interstitial O at the coincidence interface of NiAl(110) with two sheets of graphene, most stable interstitial site, one solute atom per 1.04 nm², matched at 9:20 surface cells, rotated by 30°, graphene strained by 0.8% and -1.2% | r2SCAN+rVV10 (remark: not checked against measurements; an idealized interface, with no sites tried inside the graphene) | segregation energy from an interstitial site in bulk NiAl (negative if bound) -2.62 eV
gas-phase DEA reaction SnBr$_2$I + e⁻ → SnBrI + Br⁻ | ωB97M-V//ωB97X-D3(BJ) (remark: not checked against measurements) | thermochemical threshold energy at 0 K -1.76 eV
gas-phase reaction Ti(SiH3)(NMe2)3 → Ti(SiH3)(NMe2)2 + NMe2 | a collision-limit estimate on CCSD(T)//PBE0-D3(BJ) (remark: not checked against measurements) | log10 of an upper bound on the high-pressure rate constant in s⁻¹ (200 °C) -20.4 | log10 of an upper bound on the high-pressure rate constant in s⁻¹ (300 °C) -13.2 | log10 of an upper bound on the high-pressure rate constant in s⁻¹ (400 °C) -8.2
a-In-Ga-O (cation ratio In:Ga = 1:2), O atom (of a hydroxyl; neighbours In at 2.17 Å (which has 5 O), In at 2.23 Å (6 O); H at 0.991 Å; 0.99 Å from the defect) at interstitial H (charge -1; as a hydroxyl; nearest metals In at 2.6 Å, In at 2.8 Å, Ga at 2.9 Å, Ga at 3.0 Å and Ga at 3.4 Å) | LAK on r2SCAN geometries (remark: such values missed their lab check; a learned potential made the glass; metals trap two of the electrons, and in HSE06 such forms are almost never as stable as charge +1) | quadrupole coupling C_Q of ¹⁷O 5.17 MHz | field-gradient asymmetry η 0.83
α-cristobalite SiO2(101) with 4.9 single silanols per nm², surface O atom (bonded to Si, and to Al of the adsorbate; level with the adsorbate-free surface's top heavy atom) beside reacted Al(NMe2)3 (turned into C6H19AlN3 (with H from the slab, on O)), coverage 0.61 per nm² | PBEsol ΔSCF on r2SCAN+rVV10 geometries (remark: its lab check passed, but had no case like this; other products may be lower) | core-level O 1s binding energy (from the vacuum level of the adsorbate-free surface, calibrated to one measured line) 536.77 eV | core-level O 1s binding-energy shift (relative to the substrate's own line) -1.17 eV
melt-quenched amorphous InGaZnO$_4$ (quench rate 3 K/ps), O atom (bonded to 1 In, 1 Ga and 1 Zn; 3.12 Å from the defect) at an O vacancy (charge +2; the missing O was bonded to 3 Ga; nearest metals Ga at 1.7 Å, Ga at 2.1 Å, Ga at 2.7 Å, Ga at 2.7 Å and In at 3.3 Å) | r²SCAN (remark: such values missed their lab check; a learned potential made the glass; includes a lasting rearrangement of the glass) | quadrupole coupling C_Q of ¹⁷O 5.41 MHz | field-gradient asymmetry η 0.24
otherwise hydrogen-saturated 2×1 silicon (001) surface, gain peak (mostly the Si-H stretch of SiH bonded to B and two Si) in the infrared difference spectrum (after less before, reacting groups only, field normal to the surface, 20 cm-1 line width) of the step BH3(g) → BH2* + H* (at the two atoms of one dimer (bare Si and bare Ge)), 2.4 nm² cell | r2SCAN+rVV10 (remark: not checked against measurements; this method's intensities are noisy on Si and Ge, and weak ones by twofold or more; the product may have lower forms) | infrared intensity gained (per cell, as that of one line of the same height) 8.8 km/mol
capacitor at V = 0 (film: wurtzite AlN (0001), both electrodes: NiSi$_2$ (111) with Si termination), 8 cation planes thick, fluorite-type NiSi2 strained to fit the film, abrupt single-domain model | PBEsol on r2SCAN+rVV10 geometries (remark: the same calculation in r2SCAN+rVV10 missed its lab check; the electrode is strained by up to 5.8%; an electrode reconstructed; includes any change in the interface's bonding) | change in the electron barrier on polarization switching (pointing away from the electrode minus toward it) -0.90 eV
gas-phase reaction CH3CH2OH → CH2OH + CH3 | CCSD(T)//PBE0-D3(BJ) (remark: not checked against measurements) | reaction enthalpy at 298 K 361.1 kJ/mol
gas-phase reaction [ZnPh2]2 → 2 ZnPh2 | a collision-limit estimate on ωB97M(2)//PBE0-D3(BJ) (remark: not checked against measurements; the dimer is a loose pair) | log10 of an upper bound on the high-pressure rate constant in s⁻¹ (200 °C) 12.6
r-TiO$_2$ (rutile phase), (001) film at +2% biaxial strain, space group I-4, the ideal rutile cell's axes a ≤ b, single domain at 0 K and fixed strain | r2SCAN+rVV10 with PBEsol's Born charges and ε∞ (remark: this method missed its lab check; its symmetry isn't settled; undoped rutile TiO2 comes out much too soft) | mean static permittivity 194 | static permittivity normal to the film 280 | static permittivity along a 151 | static permittivity along b 151 | static permittivity along c 280
wurtzite ZnO [P6$_3$mc, No. 186], (Sn$_{Zn}$–H$_{i}$) defect complex, charge +1, atom: O with 1 H at 0.98 Å and 3 Zn at 2.03 to 2.04 Å, 1.0 Å from the defect | r2SCAN ΔSCF (remark: such values missed their lab check) | core-level O 1s binding-energy shift (relative to the perfect crystal) 1.69 eV | initial-state part of the O 1s shift (relative to the perfect crystal) 1.18 eV | final-state (screening) part of the O 1s shift (relative to the perfect crystal) 0.51 eV